formula; system; functional; remark; result
a-In-Zn-O (cation ratio In:Zn = 5:1); "O atom (bonded to 4 In; 2.88 Å from the defect) at an O vacancy holding one H (charge +1; as H on metal; the missing O was bonded to 4 In; nearest metals In at 2.0 Å, In at 2.4 Å, In at 2.5 Å, In at 2.7 Å and Zn at 3.1 Å)"; DFT-r2SCAN; "such values missed their lab check; a learned potential made the glass; the sign means little, as η is near 1"; "¹⁷O NMR quadrupolar coupling parameter C_Q 2.71 MHz; quadrupole asymmetry parameter η 0.91"
amorphous In-Ga-Zn-O (In:Ga:Zn = 1:1:4); "O atom (bonded to 4 Zn; 3.97 Å from the defect) at an O vacancy with one H 3.6 Å away (charge -1; as H on metal; the missing O was bonded to 2 In and 2 Zn; the metals nearest to the vacant site are In at 1.8 Å, In at 2.1 Å, Zn at 2.3 Å, Zn at 2.4 Å and In at 3.5 Å)"; LAK on r²SCAN geometries; "such values missed their lab check; a learned potential made the glass; it may ionize in a larger cell; metals trap two of the electrons, and in HSE06 such forms are almost never as stable as charge +1"; ¹⁷O NMR quadrupolar coupling parameter C_Q 1.99 MHz
amorphous In-Ga-Zn oxide (In:Ga:Zn = 1:2:1); "O atom (bonded to 1 In, 1 Ga and 1 Zn; 2.05 Å from the defect) at interstitial H (charge +1; as a hydroxyl; nearest metals Ga at 2.5 Å, Zn at 2.5 Å, Zn at 2.6 Å, In at 2.8 Å and Ga at 3.0 Å)"; DFT-r2SCAN; "such values missed their lab check; a learned potential made the glass; the sign means little, as η is near 1"; "¹⁷O NMR quadrupolar coupling parameter C_Q 4.90 MHz; quadrupole asymmetry parameter η 0.96"
a-Ga-Zn-O (cation ratio Ga:Zn = 2:1); "O atom (of a hydroxyl; neighbours Ga at 1.85 Å (which has 4 O), Ga at 1.87 Å (4 O); H at 1.053 Å; 1.05 Å from the defect) at interstitial H (charge +1; as a hydroxyl; nearest metals Ga at 2.2 Å, Ga at 2.4 Å, Ga at 2.6 Å, Ga at 3.1 Å and Zn at 3.3 Å)"; HSE06 on r²SCAN geometries; "such values missed their lab check; a learned potential made the glass"; "¹⁷O NMR quadrupolar coupling parameter C_Q 5.13 MHz; quadrupole asymmetry parameter η 0.36"
a-In-Zn-O (cation ratio In:Zn = 2:1); O atom (bonded to 3 In and 1 Zn at 1.89 to 2.27 Å), pristine, quenched model 7; HSE06 on r²SCAN geometries; "such values missed their lab check; a learned potential made the glass"; ¹⁷O NMR quadrupolar coupling parameter C_Q -2.38 MHz
a-In-Ga-O (cation ratio In:Ga = 1:2); "O atom (bonded to 2 In and 1 Ga; to 1 In and 2 Ga without the defect; 2.45 Å from the defect) at interstitial H (charge -1; as a hydroxyl; nearest metals Ga at 2.3 Å, Ga at 2.4 Å, Ga at 2.6 Å, Ga at 3.0 Å and In at 3.3 Å)"; LAK on r²SCAN geometries; "such values missed their lab check; a learned potential made the glass; metals trap two of the electrons, and in HSE06 such forms are almost never as stable as charge +1"; ¹⁷O NMR quadrupolar coupling parameter C_Q -4.88 MHz
amorphous In-Ga-Zn oxide (In:Ga:Zn = 3:1:1); "O atom (bonded to 2 In, 1 Ga and 1 Zn; 3.30 Å from the defect) at an O vacancy holding two H (charge +2; as one H on metal and a hydroxyl; the missing O was bonded to 1 In and 2 Ga; nearest metals Ga at 1.9 Å, Ga at 2.2 Å, In at 2.8 Å, In at 3.4 Å and In at 3.5 Å)"; DFT-r2SCAN; "such values missed their lab check; a learned potential made the glass"; "¹⁷O NMR quadrupolar coupling parameter C_Q -2.09 MHz; quadrupole asymmetry parameter η 0.80"
a-Ga-Zn-O (cation ratio Ga:Zn = 5:1); "O atom (bonded to 4 Ga; 3.60 Å from the defect) at two interstitial H from a split H2 (charge 0; as one H on metal and a hydroxyl; the metals nearest to either H are Ga at 1.6 Å, Ga at 2.4 Å, Ga at 2.5 Å, Zn at 2.8 Å and Ga at 3.0 Å)"; DFT-r2SCAN; "such values missed their lab check; a learned potential made the glass"; "¹⁷O NMR quadrupolar coupling parameter C_Q 3.40 MHz; quadrupole asymmetry parameter η 0.58"
amorphous In-Ga-Zn oxide (In:Ga:Zn = 5:1:6); "O atom (bonded to 2 In and 2 Zn; 4.00 Å from the defect) at interstitial H (charge -1; as a hydroxyl; nearest metals Zn at 2.4 Å, Zn at 2.4 Å, In at 2.6 Å, In at 2.7 Å and Ga at 3.1 Å)"; LAK on r²SCAN geometries; "such values missed their lab check; a learned potential made the glass; it may ionize in a larger cell; metals trap two of the electrons, and in HSE06 such forms are almost never as stable as charge +1"; ¹⁷O NMR quadrupolar coupling parameter C_Q -2.64 MHz
amorphous In-Ga-Zn-O (In:Ga:Zn = 1:4:1); O atom (bonded to 1 In and 2 Ga at 1.99 to 2.11 Å), pristine, quenched model 8; DFT-r2SCAN; "such values missed their lab check; a learned potential made the glass"; "¹⁷O NMR quadrupolar coupling parameter C_Q 3.40 MHz; quadrupole asymmetry parameter η 0.81"
a-Ga-Zn-O (cation ratio Ga:Zn = 1:5); O atom (bonded to 4 Zn at 1.94 to 2.06 Å) (the higher in coupling of 2 such), pristine, quenched model 4; HSE06 on r²SCAN geometries; "such values missed their lab check; a learned potential made the glass"; ¹⁷O NMR quadrupolar coupling parameter C_Q 3.20 MHz
a-In-Ga-O (cation ratio In:Ga = 1:5); "O atom (bonded to 1 In and 2 Ga; 2.62 Å from the defect) at interstitial H (charge -1; as H on metal; nearest metals Ga at 1.6 Å, Ga at 2.9 Å, In at 3.4 Å, In at 3.4 Å and Ga at 3.5 Å)"; DFT-r2SCAN; "such values missed their lab check; a learned potential made the glass; usually not the lowest form at this charge"; "¹⁷O NMR quadrupolar coupling parameter C_Q 6.21 MHz; quadrupole asymmetry parameter η 0.48"
a-Ga-Zn-O (cation ratio Ga:Zn = 1:2); "O atom (bonded to 1 Ga and 3 Zn; 3.55 Å from the defect) at interstitial H (charge +1; as a hydroxyl; nearest metals Ga at 2.4 Å, Zn at 2.5 Å, Zn at 2.6 Å, Zn at 2.8 Å and Ga at 2.9 Å)"; DFT-r2SCAN; "such values missed their lab check; a learned potential made the glass; includes a lasting rearrangement of the glass"; "¹⁷O NMR quadrupolar coupling parameter C_Q 2.67 MHz; quadrupole asymmetry parameter η 0.79"
a-In-Zn-O (cation ratio In:Zn = 1:3); O atom (bonded to 1 In and 3 Zn at 1.97 to 2.07 Å), pristine, quenched model 7; HSE06 on r²SCAN geometries; "such values missed their lab check; a learned potential made the glass"; ¹⁷O NMR quadrupolar coupling parameter C_Q -3.58 MHz
amorphous In-Ga-Zn oxide (In:Ga:Zn = 2:3:1); "O atom (bonded to 2 Ga and 1 Zn; 3.57 Å from the defect) at interstitial H (charge +1; as a hydroxyl; nearest metals Zn at 2.3 Å, Zn at 2.4 Å, Ga at 2.4 Å, Ga at 2.5 Å and In at 3.0 Å)"; LAK on r²SCAN geometries; "such values missed their lab check; a learned potential made the glass; the sign means little, as η is near 1"; ¹⁷O NMR quadrupolar coupling parameter C_Q -3.41 MHz
a-In-Ga-O (cation ratio In:Ga = 2:1); "O atom (bonded to 3 In; 2.69 Å from the defect) at an O vacancy (charge +2; the missing O was bonded to 2 In and 1 Ga; nearest metals In at 2.2 Å, In at 2.2 Å, Ga at 2.9 Å, In at 3.1 Å and Ga at 3.2 Å)"; HSE06 on r²SCAN geometries; "such values missed their lab check; a learned potential made the glass"; ¹⁷O NMR quadrupolar coupling parameter C_Q 5.58 MHz
amorphous In-Ga oxide (In:Ga = 1:1); "O atom (bonded to 1 In and 2 Ga; 3.20 Å from the defect) at an O vacancy (charge +2; the missing O was bonded to 3 Ga; nearest metals Ga at 2.2 Å, Ga at 2.2 Å, Ga at 2.8 Å, Ga at 2.9 Å and Ga at 3.5 Å)"; LAK on r²SCAN geometries; "such values missed their lab check; a learned potential made the glass"; ¹⁷O NMR quadrupolar coupling parameter C_Q 3.41 MHz
amorphous In-Ga-Zn oxide (In:Ga:Zn = 1:3:6); O atom (bonded to 1 Ga and 3 Zn at 1.85 to 2.08 Å), defect-free, quenched sample 6; HSE06 on r²SCAN geometries; "such values missed their lab check; a learned potential made the glass"; ¹⁷O NMR quadrupolar coupling parameter C_Q -4.16 MHz
a-In2O3; "O atom (bonded to 3 In; 3.32 Å from the defect) at an O vacancy (charge +2; the missing O was bonded to 3 In; nearest metals In at 2.3 Å, In at 2.4 Å, In at 3.3 Å, In at 3.4 Å and In at 4.0 Å)"; HSE06 on r²SCAN geometries; "such values missed their lab check; a learned potential made the glass; includes a lasting rearrangement of the glass"; ¹⁷O NMR quadrupolar coupling parameter C_Q 5.80 MHz
amorphous In-Ga-Zn-O (In:Ga:Zn = 2:1:3); "O atom (bonded to 1 In and 3 Zn; 2.94 Å from the defect) at two interstitial H from a split H2 (charge 0; as one H on metal and a hydroxyl; the metals nearest to either H are Zn at 1.7 Å, Zn at 1.8 Å, Zn at 2.2 Å, In at 2.6 Å and In at 2.8 Å)"; DFT-r2SCAN; "such values missed their lab check; a learned potential made the glass"; "¹⁷O NMR quadrupolar coupling parameter C_Q -1.41 MHz; quadrupole asymmetry parameter η 0.68"
amorphous Ga2O3; "O atom (bonded to 3 Ga; 2.59 Å from the defect) at interstitial H (charge -1; as a hydroxyl; nearest metals Ga at 2.4 Å, Ga at 2.6 Å, Ga at 2.8 Å, Ga at 2.8 Å and Ga at 2.9 Å)"; DFT-r2SCAN; "such values missed their lab check; a learned potential made the glass; metals trap two of the electrons"; "¹⁷O NMR quadrupolar coupling parameter C_Q 5.62 MHz; quadrupole asymmetry parameter η 0.14"
amorphous In-Zn oxide (In:Zn = 1:2); "O atom (bonded to 1 In and 3 Zn; 3.09 Å from the defect) at an O vacancy holding one H (charge -1; as H on metal; the missing O was bonded to 4 Zn; nearest metals Zn at 1.6 Å, Zn at 1.6 Å, Zn at 1.8 Å, Zn at 2.1 Å and Zn at 3.3 Å)"; LAK on r²SCAN geometries; "such values missed their lab check; a learned potential made the glass; it may ionize in a larger cell; metals trap two of the electrons, and in HSE06 such forms are almost never as stable as charge +1"; ¹⁷O NMR quadrupolar coupling parameter C_Q 3.37 MHz
amorphous In-Ga oxide (In:Ga = 3:1); O atom (bonded to 1 In and 3 Ga at 1.89 to 2.16 Å), defect-free, quenched sample 5; HSE06 on r²SCAN geometries; "such values missed their lab check; a learned potential made the glass"; ¹⁷O NMR quadrupolar coupling parameter C_Q 2.46 MHz
amorphous In-Zn oxide (In:Zn = 1:5); O atom (bonded to 1 In and 3 Zn at 1.93 to 2.11 Å), defect-free, quenched sample 6; DFT-r2SCAN; "such values missed their lab check; a learned potential made the glass"; "¹⁷O NMR quadrupolar coupling parameter C_Q 2.28 MHz; quadrupole asymmetry parameter η 0.54"
a-Ga-Zn-O (cation ratio Ga:Zn = 1:1); "O atom (bonded to 3 Ga; 3.35 Å from the defect) at an O vacancy holding one H (charge +1; as H on metal; the missing O was bonded to 2 Ga and 1 Zn; nearest metals Ga at 1.8 Å, Ga at 2.7 Å, Zn at 3.0 Å, Zn at 3.5 Å and Ga at 3.6 Å)"; HSE06 on r²SCAN geometries; "such values missed their lab check; a learned potential made the glass"; ¹⁷O NMR quadrupolar coupling parameter C_Q 5.98 MHz
amorphous In-Ga-Zn-O (In:Ga:Zn = 10:1:1); "O atom (bonded to 3 In; 1.79 Å from the defect) at interstitial H (charge +1; as a hydroxyl; nearest metals Zn at 2.5 Å, In at 2.8 Å, In at 2.9 Å, In at 2.9 Å and In at 3.0 Å)"; LAK on r²SCAN geometries; "such values missed their lab check; a learned potential made the glass"; ¹⁷O NMR quadrupolar coupling parameter C_Q -3.99 MHz